Simulation summary

1. Au3InBi2 in Cmcm: r2SCAN+rVV10 (remark: metallic, and in good metals electrons carry most of the heat) Pugh's ductility index (B/G) 4.43, longitudinal sound velocity 2.99 km s⁻¹, shear sound velocity 1.25 km s⁻¹, mean sound velocity vm 1.41 km s⁻¹, T_Debye 145 K, κ_min 0.37 W/mK
2. MnIn4SnS8 in R3m: r2SCAN meta-GGA (remark: metallic, and in good metals electrons carry most of the heat) Pugh's ductility index (B/G) 2.58, longitudinal sound velocity 4.48 km s⁻¹, shear sound velocity 2.26 km s⁻¹, mean sound velocity vm 2.54 km s⁻¹, T_Debye 265 K, κ_min 0.62 W/mK
3. ordered InSb0.5P0.5 in P-4m2: r2SCAN+rVV10 Pugh's ductility index (B/G) 2.10, longitudinal sound velocity 4.14 km s⁻¹, shear sound velocity 2.23 km s⁻¹, mean sound velocity vm 2.49 km s⁻¹, T_Debye 239 K, κ_min 0.50 W/mK
4. rubidium hexafluorotungstate(V) (RbWF6) in P-1: r2SCAN+U Pugh's ductility index (B/G) 1.87, longitudinal sound velocity 2.47 km s⁻¹, shear sound velocity 1.38 km s⁻¹, mean sound velocity vm 1.53 km s⁻¹, T_Debye 181 K, κ_min 0.46 W/mK
5. YZnSi in P63/mmc: r2SCAN meta-GGA Pugh's ductility index (B/G) 1.36, longitudinal sound velocity 5.93 km s⁻¹, shear sound velocity 3.62 km s⁻¹, mean sound velocity vm 3.99 km s⁻¹, T_Debye 442 K, κ_min 1.0 W/mK
6. skutterudite Sn3Ir2Se3: r2SCAN meta-GGA Pugh's ductility index (B/G) 1.71, longitudinal sound velocity 4.58 km s⁻¹, shear sound velocity 2.62 km s⁻¹, mean sound velocity vm 2.91 km s⁻¹, T_Debye 305 K, κ_min 0.68 W/mK
7. ordered Sc3PSe0.5S1.5 in C2/m: r2SCAN meta-GGA (remark: metallic, and in good metals electrons carry most of the heat) Pugh's ductility index (B/G) 1.53, longitudinal sound velocity 6.97 km s⁻¹, shear sound velocity 4.12 km s⁻¹, mean sound velocity vm 4.57 km s⁻¹, T_Debye 513 K, κ_min 1.2 W/mK
8. CuFeAsO6 in C2/c: r2SCAN+U Pugh's ductility index (B/G) 2.21, longitudinal sound velocity 6.40 km s⁻¹, shear sound velocity 3.40 km s⁻¹, mean sound velocity vm 3.80 km s⁻¹, T_Debye 529 K, κ_min 1.6 W/mK
9. SrIrPdGa2 in P4/nmm: r2SCAN meta-GGA (remark: metallic, and in good metals electrons carry most of the heat) Pugh's ductility index (B/G) 5.05, longitudinal sound velocity 3.88 km s⁻¹, shear sound velocity 1.54 km s⁻¹, mean sound velocity vm 1.74 km s⁻¹, T_Debye 193 K, κ_min 0.54 W/mK
10. Na2BeSe2 in Ibam: r2SCAN meta-GGA Pugh's ductility index (B/G) 1.89, longitudinal sound velocity 4.18 km s⁻¹, shear sound velocity 2.33 km s⁻¹, mean sound velocity vm 2.59 km s⁻¹, T_Debye 280 K, κ_min 0.65 W/mK
11. CaMg14CoO16 in P4/mmm: r2SCAN+U Pugh's ductility index (B/G) 1.31, longitudinal sound velocity 9.36 km s⁻¹, shear sound velocity 5.75 km s⁻¹, mean sound velocity vm 6.35 km s⁻¹, T_Debye 888 K, κ_min 2.6 W/mK
12. B2 LiTl: r2SCAN meta-GGA (remark: metallic, and in good metals electrons carry most of the heat) Pugh's ductility index (B/G) 1.83, longitudinal sound velocity 2.55 km s⁻¹, shear sound velocity 1.43 km s⁻¹, mean sound velocity vm 1.60 km s⁻¹, T_Debye 174 K, κ_min 0.40 W/mK
13. BaAgAu in P-6m2: r2SCAN meta-GGA (remark: metallic, and in good metals electrons carry most of the heat) Pugh's ductility index (B/G) 2.50, longitudinal sound velocity 2.84 km s⁻¹, shear sound velocity 1.45 km s⁻¹, mean sound velocity vm 1.62 km s⁻¹, T_Debye 157 K, κ_min 0.34 W/mK
14. HfZrTa4 in F-43m: r2SCAN meta-GGA (remark: metallic, and in good metals electrons carry most of the heat) Pugh's ductility index (B/G) 7.22, longitudinal sound velocity 3.60 km s⁻¹, shear sound velocity 1.23 km s⁻¹, mean sound velocity vm 1.40 km s⁻¹, T_Debye 153 K, κ_min 0.46 W/mK
15. Ti2Nb3Zn3 in Pmmm: r2SCAN meta-GGA (remark: metallic, and in good metals electrons carry most of the heat) Pugh's ductility index (B/G) 2.64, longitudinal sound velocity 5.34 km s⁻¹, shear sound velocity 2.68 km s⁻¹, mean sound velocity vm 3.00 km s⁻¹, T_Debye 354 K, κ_min 0.93 W/mK
16. CuMn2InSe4 in I-42m: r2SCAN+rVV10 Pugh's ductility index (B/G) 3.30, longitudinal sound velocity 4.00 km s⁻¹, shear sound velocity 1.86 km s⁻¹, mean sound velocity vm 2.10 km s⁻¹, T_Debye 215 K, κ_min 0.51 W/mK